Compound & Space group & System & Functional & Remark & Result \\
\hline
CaAl2Te4 & I422 & (100) face, 12.0 Å thick & sX-LDA & - & ionization potential (IP) 6.12 eV \\
Mn2PdNi9 & P4/mmm & - & LDA & - & N(E) within ~0.4 eV of EF 1.484 states/eV per atom; DOS spin polarization near EF -1.72 %; highest spin moment of any atom 2.843 μB \\
Ni5GeAs2 & - & (001) film, ca. 11 Å thick, in the ordered crystal's own setting, outermost As sites occupied by Bi & HSE12s+SOC & - & work function Φ 4.33 eV \\
Y5IrZn4 & P4/mmm & (110) face, 4.9 Å thick & HSE12 & - & work function Φ 3.25 eV \\
Cd2HgZn3Te6 & Pm & neutral Cd vacancy (site 1 of 2), 24-atom cell & N12 & - & calculated largest eigenvalue gap in the neighborhood of the Fermi level 0.645 eV; calculated energy gap between occupied and unoccupied states 0.000 eV \\
Ti4RuPd & P4/mmm & (110) face, 8.6 Å thick & PBEsol & - & N(E) within ~0.2 eV of EF 1.162 states/eV per atom \\
Cs2SrMgBr6 & Fm-3m & - & HSE06 & - & formation energy -2.03 eV per atom \\
In4AlP2Sb3 & C2 & (100) surface, 19.5 Å film & r2SCAN & - & ionization potential (IP) 4.52 eV \\
In2PSb & Cm & (010) face, 6.6 Å thick & LDA & - & CBM depth below vacuum 4.58 eV \\
NbWSSe3 & Pmn2_1 & sheet, 1-layer & optB88-vdW & doubtful: it includes the strain energy of another functional's geometry & formation energy -0.71 eV per atom \\
Ti3Pd5 & Ibam & - & r2SCAN & - & N(E) within ~0.4 eV of EF 0.710 states/eV per atom \\
Nb2Mo3 & R-3m & (10-11) face, 11.2 Å thick & r2SCAN & - & surface energy 3.18 J/m2 \\
LaIr4Se8 & R-3m & - & r2SCAN & - & N(E) within ~0.4 eV of EF 0.438 states/eV per atom \\
Ti5In2 & C2/m & - & r2SCAN+D3(BJ)-ATM+SOC & - & N(E) within ~0.4 eV of EF 1.028 states/eV per atom \\
YHf4Co5 & P4/mmm & - & MACE-MPA-0 (machine-learned potential) & - & Voigt–Reuss–Hill shear modulus 50.82 GPa; Hill-averaged Young's modulus 134.2 GPa; elastic modulus C11 207.2 GPa; elastic modulus C12 91.85 GPa; elastic modulus C13 79.38 GPa; elastic modulus C33 203.8 GPa \\
Zr3NbSi4C8 & Pm & B substituting for C (site 1 of 8), 1 in 16 & PBEsol & - & N(E) within ~0.4 eV of EF 0.169 states/eV per atom \\